{"compound": "aqueous cleavage of the Si-O bond of Si(OH)3-OGe(OH)3 (a cluster model of SiGe's oxide) by OH⁻ with N(CH3)4⁺", "system": "3 further explicit waters, etchant at 1 mol/L, its parts already together, associative path", "method": "ωB97M-V/C-PCM//B3LYP-D4", "remark": "this method missed its lab check", "free energy of the pre-reaction complex with respect to the isolated reactants at 25 °C [kJ mol⁻¹]": -39.0, "Gibbs free energy difference ΔG at 25 °C of transition state 1 (Si-O formation accompanied by H transfer) with respect to the sum of the isolated reactants [kJ mol⁻¹]": 5.2, "Gibbs free energy change for forming the intermediate adduct from the separated reactants at 25 °C [kJ mol⁻¹]": -23.5, "ΔG(isolated reactants → transition state 2) for cleavage of the Si–O bond at 25 °C [kJ mol⁻¹]": 4.6, "free energy of the product complex with respect to the isolated reactants at 25 °C [kJ mol⁻¹]": -20.2}